DFT results

DFT (LDA) gives Rb2Te5(001) surface (C2/m, no. 12) (15.3 Å thick film) a VBM depth below vacuum of 3.45 eV.
hybrid DFT (HSE06) gives Li2RbF3(100) surface (I4/mmm, no. 139) (3.8 Å thick film) a VBM depth below vacuum of 8.34 eV.
HISS predicts that the (110) surface of Ca4ZnO5 (I4) (10.4 Å film) has a VBM depth below vacuum of 4.79 eV.
hybrid DFT (HSE06) predicts that cesium calcium iodide(10-10) surface (R-3c, no. 167) (10.0 Å thick film) has a VBM depth below vacuum of 6.76 eV.
DFT (r2SCAN) predicts that Sr2SbBr(110) surface (I4_1/amd, no. 141) (9.2 Å thick film) has a VBM depth below vacuum of 3.69 eV.
DFT (r2SCAN) gives a neutral O vacancy (site 1 of 3) in a sheet of arsenic trioxide (20 atoms per supercell) a VBM depth below vacuum of 5.53 eV.
hybrid DFT (HSE06) gives ordered In0.4Ga0.6As0.6Sb0.4(010) surface (Cm, no. 8) (8.5 Å thick film) a VBM depth below vacuum of 5.12 eV.
DFT (r2SCAN) predicts that the (100) surface of Sr2Ti2AsSbOF2 (I4mm) (8.1 Å film) has a VBM depth below vacuum of 2.59 eV.
DFT (r2SCAN) predicts that AgCs3F4(100) surface (Immm, no. 71) (10.1 Å thick film) has a VBM depth below vacuum of 3.11 eV.
DFT (LDA) gives ordered Mg0.5Cd0.25Zn0.25O(11-20) surface (P3m1, no. 156) (6.7 Å thick film) a VBM depth below vacuum of 5.87 eV.
Experiment gives SnO (P4/nmm) an ionisation energy of 4.65 eV (film, p-type, measured in air, photoelectron spectroscopy in air). hybrid DFT (HSE06) gives tin monoxide(010) surface (P2_12_12_1, no. 19) (5.4 Å thick film) a VBM depth below vacuum of 5.72 eV.
vdW-DF2 gives Zn2HgBeS4(11-20) surface (R3m, no. 160) (7.5 Å thick film) a VBM depth below vacuum of 6.31 eV.